Calculated properties

Calculations on a missing oxygen atom next to silicon-site magnesium in alpha-quartz SiO2 (total spin moment of 0 μB in the 0 charge state and 1 μB in the -1 charge state, with a metastable structure in the -1 charge state) with DFT (r2SCAN) (remark: one vibration describes it poorly; such values missed their lab check) yield an electron–phonon coupling strength (Huang–Rhys factor) in charge state 0, from the geometry of charge state -1 of 82, an energy of the effective phonon mode at charge 0, 1D configuration coordinate for the 0/-1 transition of 31 meV, an energy of the effective phonon mode at charge -1, 1D configuration coordinate for the 0/-1 transition of 18 meV and a photoluminescence linewidth at 0 K for recombination of a valence-band hole with the defect in charge state -1 of 0.53 eV.
With DD-r²SCAN, we obtain for Te on O's site in bixbyite In2O3 (Ia-3) (net spin 0 μB at charge +6 and 1 μB at charge +5, in a metastable form at charge +6) (remark: it has rearranged away from the named sites; a lower state was found; one charge is never the lowest (negative U); an unsure charge correction; one vibration describes it poorly; from an extrapolated curve; such values missed their lab check) an electron–phonon coupling strength (Huang–Rhys factor) in charge state +5, from the geometry of charge state +6 of 82.
Calculations on a hydrogen interstitial defect next to a missing hafnium atom in baddeleyite-type HfO2 (total spin moment of 0 μB in the -1 charge state and 1 μB in the -2 charge state, with a metastable structure in the -2 charge state) with hybrid DFT (HSE06) (remark: one charge is never the lowest (negative U); one vibration describes it poorly; from an extrapolated curve; such values missed their lab check) yield an electron–phonon coupling strength (Huang–Rhys factor) in charge state -1, from the geometry of charge state -2 of 34.
With hybrid DFT (HSE06), we obtain for Na on Ga's site in beta-Ga2O3 (C2/m) (on the Ga site with 6 O neighbours at a mean 2.00 Å, net spin 0 μB at charge 0 and 1 μB at charge -1) (remark: a lower electronic state was found; one vibration describes it poorly; such values missed their lab check) an electron–phonon coupling strength (Huang–Rhys factor) in charge state 0, from the geometry of charge state -1 of 26, an energy of the effective phonon mode at charge 0, 1D configuration coordinate for the 0/-1 transition of 90 meV and an energy of the effective phonon mode at charge -1, 1D configuration coordinate for the 0/-1 transition of 36 meV.